Task: estimate the r²SCAN+rVV10 result for an O vacancy near the interface of an amorphous HfO2 layer on a WSe2 monolayer (site in the amorphous HfO2 film, 5.2 Å off interface 1, CN = 4 (Hf)) (remark: one site in one model; shallow levels aren't counted; a nearby site is lower; a lower state of another sort isn't counted; a lower structure may be missing).
Answer: most stable charge state for EF at the valence band maximum of monolayer WSe2 2 e and stable charge state with the Fermi level at the conduction band minimum of monolayer WSe2 0.00 e